Relaxed structures from a DFT study of Al(CH3)2Cl adsorbed on Al/Co-terminated CoAl(110) precovered with 3.3 CH2CHCH2 per nm²

They can include metastable forms and reference structures, such as a clean host or a free molecule. Learned potentials proposed many of the starting structures, and made any amorphous part.

A slab (Al33C11ClCo32H21), relaxed in rev-vdW-DF2 with the first 32 atoms held:
98
Lattice="9.8332 0 0 -3.2777 9.2708 0 0 0 25" pbc="T T F"
Al 0 0 6
Co 2.458 0 6
Al 4.917 0 6
Co 7.375 0 6
Co -0.819 2.318 6
Al 1.639 2.318 6
Co 4.097 2.318 6
Al 6.555 2.318 6
Al -1.639 4.635 6
Co 0.819 4.635 6
Al 3.278 4.635 6
Co 5.736 4.635 6
Co -2.458 6.953 6
Al 0 6.953 6
Co 2.458 6.953 6
Al 4.917 6.953 6
Co 0.819 1.159 8.007
Al 3.278 1.159 8.007
Co 5.736 1.159 8.007
Al 8.194 1.159 8.007
Al 0 3.477 8.007
Co 2.458 3.477 8.007
Al 4.917 3.477 8.007
Co 7.375 3.477 8.007
Co -0.819 5.794 8.007
Al 1.639 5.794 8.007
Co 4.097 5.794 8.007
Al 6.555 5.794 8.007
Al -1.639 8.112 8.007
Co 0.819 8.112 8.007
Al 3.278 8.112 8.007
Co 5.736 8.112 8.007
Al 0.003 0.006 10.037
Co 7.36 0.009 9.982
Al 1.639 2.313 10.043
Co 4.092 2.328 9.97
Al 6.55 2.31 10.034
Co 9.007 2.319 10.049
Co 0.837 4.62 9.985
Al 3.288 4.647 10.004
Co 5.738 4.642 10.011
Al 8.193 4.626 10.026
Co -2.449 6.943 9.996
Al -0.015 6.945 10.025
Co 2.457 6.967 9.991
Al 4.917 6.959 10.027
Co -0.823 9.265 10.034
Al 1.622 9.267 10.013
Al 1.604 5.834 11.925
Co 5.654 1.079 11.992
Al 3.264 1.24 12.008
Al 0.067 3.47 12.02
Co 2.53 3.539 12.017
Al 4.96 3.452 11.979
Co -0.858 5.714 12
Al 6.504 5.842 12.042
Al 3.328 8.106 12.01
Co 5.758 8.139 11.987
Co 0.822 1.143 12.086
Al 8.143 1.127 12.057
Co 7.348 3.48 12.08
Co 4.062 5.805 12.089
Al -1.633 8.063 12.068
Co 0.826 8.1 12.084
C -0.649 4.532 13.804
C 4.831 0.874 13.86
C 2.843 5.105 13.857
C 8.142 3.505 13.989
C 2.816 3.657 13.993
C 6.773 3.904 14.002
H -1.034 5.556 14.006
C 1.537 8.68 13.966
H 1.897 5.623 14.108
C 4.039 5.875 14.095
C 0.3 7.972 14.074
H 3.856 1.281 14.204
H 6.602 4.954 14.278
Cl 0.896 1.109 14.406
H 0.261 4.359 14.4
H 2.446 8.212 14.362
H -0.56 8.548 14.437
Al 6.003 8.508 14.406
H 5.614 1.368 14.452
H 8.441 2.568 14.468
H 1.942 3.239 14.502
H 6.061 3.239 14.502
H 3.733 3.264 14.458
H 3.893 6.867 14.529
H 0.334 6.97 14.508
H 4.835 5.339 14.617
H 7.312 0.894 15.199
H -1.98 6.707 15.251
C 7.881 0.041 15.594
C 6.982 7.259 15.626
H 3.875 8.584 15.987
H 6.282 6.521 16.057
H 8.447 0.413 16.468
H -2.498 7.88 16.469

A slab (Al33C11ClCo32H21), relaxed in rev-vdW-DF2 with the first 32 atoms held:
98
Lattice="9.8332 0 0 -3.2777 9.2708 0 0 0 25" pbc="T T F"
Al 0 0 6
Co 2.458 0 6
Al 4.917 0 6
Co 7.375 0 6
Co -0.819 2.318 6
Al 1.639 2.318 6
Co 4.097 2.318 6
Al 6.555 2.318 6
Al -1.639 4.635 6
Co 0.819 4.635 6
Al 3.278 4.635 6
Co 5.736 4.635 6
Co -2.458 6.953 6
Al 0 6.953 6
Co 2.458 6.953 6
Al 4.917 6.953 6
Co 0.819 1.159 8.007
Al 3.278 1.159 8.007
Co 5.736 1.159 8.007
Al 8.194 1.159 8.007
Al 0 3.477 8.007
Co 2.458 3.477 8.007
Al 4.917 3.477 8.007
Co 7.375 3.477 8.007
Co -0.819 5.794 8.007
Al 1.639 5.794 8.007
Co 4.097 5.794 8.007
Al 6.555 5.794 8.007
Al -1.639 8.112 8.007
Co 0.819 8.112 8.007
Al 3.278 8.112 8.007
Co 5.736 8.112 8.007
Co 7.361 0.009 9.969
Al 9.828 0.006 10.031
Al 1.638 2.317 10.044
Co 4.096 2.32 9.976
Al 6.556 2.317 10.025
Co 9.007 2.326 10.044
Al -1.639 4.632 10.023
Co 0.842 4.629 9.997
Al 3.283 4.643 10.014
Co 5.735 4.641 10.005
Co 7.376 6.94 9.992
Al -0.016 6.955 10.039
Co 2.449 6.961 10.001
Al 4.911 6.956 10.024
Co -0.828 9.268 10.022
Al 1.624 9.265 10.021
Co 5.694 1.115 11.999
Al 8.143 1.14 12.048
Al 3.232 1.199 11.998
Al 4.958 3.447 11.976
Al 0.065 3.48 12.019
Co 2.534 3.52 12.04
Co -0.866 5.732 11.998
Al 6.488 5.837 12.048
Al 1.589 5.864 11.973
Al -1.672 8.058 12.038
Al 3.331 8.121 11.996
Co 5.734 8.139 11.984
Co 0.788 1.146 12.073
Co 7.351 3.501 12.067
Co 4.056 5.803 12.078
Co 0.81 8.159 12.112
C -0.612 4.535 13.798
C 2.826 4.992 13.86
C 5.314 0.887 13.966
C 2.816 3.55 14.016
C 8.14 3.548 13.979
C 6.791 4.006 13.972
H -0.953 5.578 13.993
C 0.876 9.256 13.962
H 1.876 5.489 14.127
C 4.011 5.794 14.08
C 1.025 7.843 14.116
H 6.663 5.066 14.235
H 3.188 0.415 14.278
H 6.199 0.423 14.41
Cl 0.798 1.102 14.39
H 0.284 4.335 14.404
Al 6.012 8.439 14.421
H 5.107 1.83 14.488
H 8.392 2.603 14.471
H 1.939 3.126 14.513
H 3.731 3.147 14.474
H 6.052 3.38 14.48
H 3.838 6.781 14.519
H 2.003 7.519 14.492
H 4.819 5.281 14.608
H 0.196 7.296 14.57
H -1.727 6.857 15.097
C 7.185 7.259 15.538
H 7.64 0.871 15.681
C 4.69 9.097 15.786
H 6.628 6.411 15.975
H 3.79 8.486 15.962
H -2.34 7.898 16.386
H 5.282 9.049 16.718

A slab (Al33C11ClCo32H21), relaxed in rev-vdW-DF2 with the first 32 atoms held:
98
Lattice="9.8332 0 0 -3.2777 9.2708 0 0 0 25" pbc="T T F"
Al 0 0 6
Co 2.458 0 6
Al 4.917 0 6
Co 7.375 0 6
Co -0.819 2.318 6
Al 1.639 2.318 6
Co 4.097 2.318 6
Al 6.555 2.318 6
Al -1.639 4.635 6
Co 0.819 4.635 6
Al 3.278 4.635 6
Co 5.736 4.635 6
Co -2.458 6.953 6
Al 0 6.953 6
Co 2.458 6.953 6
Al 4.917 6.953 6
Co 0.819 1.159 8.007
Al 3.278 1.159 8.007
Co 5.736 1.159 8.007
Al 8.194 1.159 8.007
Al 0 3.477 8.007
Co 2.458 3.477 8.007
Al 4.917 3.477 8.007
Co 7.375 3.477 8.007
Co -0.819 5.794 8.007
Al 1.639 5.794 8.007
Co 4.097 5.794 8.007
Al 6.555 5.794 8.007
Al -1.639 8.112 8.007
Co 0.819 8.112 8.007
Al 3.278 8.112 8.007
Co 5.736 8.112 8.007
Al 1.636 2.31 10.029
Co 4.093 2.337 9.983
Co 9.01 2.307 10.031
Co 0.824 4.628 9.965
Al 3.287 4.646 10.016
Co 5.74 4.632 10.019
Al 8.196 4.623 10.023
Co -2.441 6.943 9.978
Al 4.922 6.948 10.034
Al 0.003 6.956 10.023
Co 2.465 6.964 10.005
Al -3.273 9.268 10.035
Co -0.82 9.264 10.017
Al 1.636 9.27 10.019
Co 4.081 9.27 10
Al 6.564 2.309 10.051
Al 1.596 5.802 11.947
Co 5.676 1.096 12.017
Al 3.268 1.218 11.971
Al 0.062 3.44 11.996
Al 4.999 3.446 12.005
Co 2.476 3.522 12.003
Co -0.823 5.743 11.999
Al 6.542 5.849 12.013
Co 5.78 8.125 11.991
Co 0.839 1.124 12.079
Al 8.153 1.11 12.062
Co 7.445 3.508 12.116
Co 4.082 5.742 12.113
Al -1.615 8.06 12.056
Co 0.854 8.103 12.083
Al 3.352 8.057 12.057
C 4.885 1.053 13.887
C 3.78 4.519 13.922
C -0.751 5.212 13.95
C 1.686 8.864 13.937
C 2.537 3.759 13.985
C 8.429 3.895 13.984
C 7.007 3.831 14.073
C 3.82 5.943 14.114
C 0.507 8.071 14.084
H 3.873 1.39 14.195
H 4.67 3.961 14.248
H 2.634 8.454 14.306
Cl 0.944 1.089 14.392
H -0.827 3.042 14.373
H 6.524 4.774 14.367
H 0.237 5.206 14.424
H -1.363 5.994 14.412
Al 5.991 8.563 14.414
H 5.606 1.571 14.525
H 2.631 2.788 14.48
H 1.719 4.312 14.467
H 2.891 6.383 14.504
H 0.628 7.08 14.519
H -0.383 8.59 14.461
H 6.58 2.972 14.591
H 4.702 6.345 14.616
H 7.412 1.118 15.025
C 7.894 0.255 15.505
H -1.844 7.418 15.729
C 6.89 7.362 15.748
H 6.619 6.295 15.762
H 3.826 8.881 15.924
H 8.467 0.647 16.365
H 6.575 7.774 16.724

A slab (Al33C11ClCo32H21), relaxed in rev-vdW-DF2 with the first 32 atoms held:
98
Lattice="9.8332 0 0 -3.2777 9.2708 0 0 0 25" pbc="T T F"
Al 0 0 6
Co 2.458 0 6
Al 4.917 0 6
Co 7.375 0 6
Co -0.819 2.318 6
Al 1.639 2.318 6
Co 4.097 2.318 6
Al 6.555 2.318 6
Al -1.639 4.635 6
Co 0.819 4.635 6
Al 3.278 4.635 6
Co 5.736 4.635 6
Co -2.458 6.953 6
Al 0 6.953 6
Co 2.458 6.953 6
Al 4.917 6.953 6
Co 0.819 1.159 8.007
Al 3.278 1.159 8.007
Co 5.736 1.159 8.007
Al 8.194 1.159 8.007
Al 0 3.477 8.007
Co 2.458 3.477 8.007
Al 4.917 3.477 8.007
Co 7.375 3.477 8.007
Co -0.819 5.794 8.007
Al 1.639 5.794 8.007
Co 4.097 5.794 8.007
Al 6.555 5.794 8.007
Al -1.639 8.112 8.007
Co 0.819 8.112 8.007
Al 3.278 8.112 8.007
Co 5.736 8.112 8.007
Co 7.359 0.013 9.978
Al 9.829 0.004 10.035
Al 1.632 2.313 10.028
Co 4.089 2.32 9.965
Al 6.557 2.322 10.023
Co 9.007 2.316 10.017
Co 0.839 4.638 9.982
Al 3.284 4.648 10.016
Co 5.744 4.645 10.005
Al 8.194 4.633 10.019
Co 7.379 6.938 10
Co 2.453 6.956 10.02
Al 4.91 6.957 10.034
Co -0.828 9.265 10.031
Al 1.627 9.268 10.023
Al -0.012 6.959 10.051
Al 4.938 3.439 11.947
Co 5.69 1.14 11.999
Al 3.223 1.206 11.996
Al 0.059 3.487 11.969
Co 2.495 3.509 12.003
Co -0.859 5.718 12.018
Al 1.582 5.863 12.006
Al 3.333 8.118 12.013
Co 5.734 8.158 11.992
Co 0.78 1.167 12.079
Al 8.137 1.165 12.056
Co 7.356 3.507 12.083
Co 4.053 5.763 12.114
Al 6.479 5.847 12.057
Al -1.671 8.058 12.062
Co 0.826 8.191 12.116
C 5.167 1.034 13.95
C 7.796 4.552 13.935
C -0.635 4.966 13.889
C 3.001 5.074 13.923
C 2.698 3.649 13.985
C 0.867 9.249 13.984
C 7.442 3.176 14.083
C 4.332 5.584 14.114
C 1.282 7.887 14.072
H 0.02 4.126 14.199
H 2.179 5.727 14.249
H 7.092 5.309 14.304
H 3.148 0.237 14.374
H 6.109 0.72 14.413
Cl 0.712 1.254 14.392
H 4.83 1.964 14.423
H 2.332 7.747 14.365
Al 6.076 8.504 14.415
H 8.228 2.512 14.463
H 6.467 2.961 14.52
H 3.491 3.061 14.467
H 1.751 3.414 14.479
H 5.055 4.854 14.504
H -0.391 5.82 14.527
H 4.418 6.549 14.617
H 0.615 7.197 14.591
H -1.412 7.373 15.03
C -2.389 7.533 15.508
H 7.61 0.736 15.73
C 4.644 8.951 15.749
H 3.728 8.342 15.763
H 7.104 6.57 15.925
H -2.218 8.203 16.369
H 5.137 8.791 16.725

A slab (Al33C11ClCo32H21), relaxed in rev-vdW-DF2 with the first 32 atoms held:
98
Lattice="9.8332 0 0 -3.2777 9.2708 0 0 0 25" pbc="T T F"
Al 0 0 6
Co 2.458 0 6
Al 4.917 0 6
Co 7.375 0 6
Co -0.819 2.318 6
Al 1.639 2.318 6
Co 4.097 2.318 6
Al 6.555 2.318 6
Al -1.639 4.635 6
Co 0.819 4.635 6
Al 3.278 4.635 6
Co 5.736 4.635 6
Co -2.458 6.953 6
Al 0 6.953 6
Co 2.458 6.953 6
Al 4.917 6.953 6
Co 0.819 1.159 8.007
Al 3.278 1.159 8.007
Co 5.736 1.159 8.007
Al 8.194 1.159 8.007
Al 0 3.477 8.007
Co 2.458 3.477 8.007
Al 4.917 3.477 8.007
Co 7.375 3.477 8.007
Co -0.819 5.794 8.007
Al 1.639 5.794 8.007
Co 4.097 5.794 8.007
Al 6.555 5.794 8.007
Al -1.639 8.112 8.007
Co 0.819 8.112 8.007
Al 3.278 8.112 8.007
Co 5.736 8.112 8.007
Al 0.003 0.006 10.037
Co 7.36 0.009 9.982
Al 1.639 2.313 10.043
Co 4.091 2.328 9.97
Al 6.55 2.31 10.033
Co 9.007 2.32 10.049
Co 0.837 4.62 9.985
Al 3.288 4.647 10.004
Co 5.738 4.642 10.011
Al 8.193 4.626 10.026
Co -2.449 6.943 9.995
Al -0.015 6.944 10.025
Co 2.456 6.967 9.991
Al 4.917 6.959 10.027
Co -0.823 9.265 10.034
Al 1.622 9.267 10.012
Al 1.603 5.834 11.924
Co 5.653 1.079 11.992
Al 3.263 1.24 12.008
Al 0.066 3.47 12.02
Co 2.529 3.539 12.018
Al 4.959 3.452 11.979
Co -0.86 5.714 12
Al 6.503 5.842 12.042
Al 3.327 8.105 12.009
Co 5.757 8.14 11.988
Co 0.822 1.143 12.086
Al 8.142 1.127 12.057
Co 7.346 3.479 12.08
Co 4.062 5.804 12.087
Al -1.634 8.062 12.067
Co 0.825 8.1 12.085
C -0.651 4.529 13.805
C 4.831 0.875 13.86
C 2.839 5.104 13.855
C 8.138 3.503 13.988
C 2.81 3.656 13.994
C 6.769 3.904 14.001
H -1.036 5.554 14.005
C 1.537 8.681 13.966
H 1.894 5.623 14.107
C 4.036 5.872 14.093
C 0.301 7.971 14.074
H 3.855 1.28 14.204
H 6.6 4.953 14.278
Cl 0.894 1.108 14.407
H 0.258 4.355 14.401
H 2.447 8.213 14.361
H -0.56 8.546 14.438
Al 6.002 8.507 14.407
H 5.613 1.368 14.453
H 8.436 2.565 14.467
H 1.936 3.24 14.503
H 6.057 3.239 14.501
H 3.727 3.263 14.46
H 3.892 6.865 14.528
H 0.336 6.97 14.508
H 4.831 5.336 14.616
H 7.306 0.889 15.202
H -1.981 6.704 15.251
C 7.878 0.038 15.597
C 6.981 7.258 15.626
H 3.874 8.578 15.99
H 6.281 6.522 16.059
H 8.443 0.412 16.47
H -2.496 7.88 16.467

A slab (Al33C11ClCo32H21), relaxed in rev-vdW-DF2 with the first 32 atoms held:
98
Lattice="9.8332 0 0 -3.2777 9.2708 0 0 0 25" pbc="T T F"
Al 0 0 6
Co 2.458 0 6
Al 4.917 0 6
Co 7.375 0 6
Co -0.819 2.318 6
Al 1.639 2.318 6
Co 4.097 2.318 6
Al 6.555 2.318 6
Al -1.639 4.635 6
Co 0.819 4.635 6
Al 3.278 4.635 6
Co 5.736 4.635 6
Co -2.458 6.953 6
Al 0 6.953 6
Co 2.458 6.953 6
Al 4.917 6.953 6
Co 0.819 1.159 8.007
Al 3.278 1.159 8.007
Co 5.736 1.159 8.007
Al 8.194 1.159 8.007
Al 0 3.477 8.007
Co 2.458 3.477 8.007
Al 4.917 3.477 8.007
Co 7.375 3.477 8.007
Co -0.819 5.794 8.007
Al 1.639 5.794 8.007
Co 4.097 5.794 8.007
Al 6.555 5.794 8.007
Al -1.639 8.112 8.007
Co 0.819 8.112 8.007
Al 3.278 8.112 8.007
Co 5.736 8.112 8.007
Co 2.445 0.008 9.99
Co -0.812 2.323 9.996
Co 4.082 2.331 10
Al 6.561 2.314 10.023
Co 0.816 4.633 10.005
Al 3.274 4.631 10.04
Co 5.737 4.628 9.998
Al 8.193 4.628 10.037
Co 2.484 6.944 9.984
Co -2.462 6.96 9.998
Al 0.008 6.958 10.025
Al 1.638 9.265 9.987
Co 4.11 9.252 9.991
Al 6.557 9.261 10.034
Al 1.658 2.316 10.059
Al 4.918 6.962 10.058
Co 5.715 1.088 11.911
Co 0.88 8.158 11.929
Co 0.809 1.108 12.047
Al 8.151 1.169 11.965
Al 0.073 3.42 12.015
Al 4.973 3.4 12.009
Co -0.838 5.743 12.047
Al 6.524 5.822 11.975
Al 1.604 5.86 12
Al -1.551 8.052 12.032
Al 3.282 1.143 12.092
Co 2.5 3.532 12.137
Co 7.422 3.485 12.129
Co 4.102 5.741 12.056
Al 3.315 8.091 12.127
Co 5.795 8.157 12.135
C 0.67 0.837 14.038
C -1.391 4.119 13.954
C 3.477 4.107 14.019
C -1.176 5.569 14.029
C 6.712 8.736 14.014
C 2.087 3.791 14.12
C 3.959 5.487 14.053
C 5.314 8.454 14.11
C 7.149 3.505 14.156
H 4.181 3.324 14.339
H -0.529 3.503 14.258
H 7.95 0.03 14.398
H 1.449 4.628 14.44
H -2.428 7.96 14.372
H 1.658 0.912 14.514
H -0.027 1.54 14.522
H 7.076 2.455 14.46
H 6.318 4.144 14.478
H 4.934 5.598 14.545
H -2.043 6.089 14.463
H 3.24 6.183 14.513
H 1.817 2.853 14.604
H -0.274 5.875 14.574
H 5.018 7.532 14.61
H 5.825 1.322 16.353
H 4.681 2.679 16.521
H -0.537 2.147 16.747
Al 7.113 3.541 16.738
H -0.153 3.892 16.755
C 5.633 2.266 16.89
Cl 6.554 5.617 16.965
C -0.849 3.13 17.137
H 5.474 2.003 17.949
H -0.711 3.094 18.231
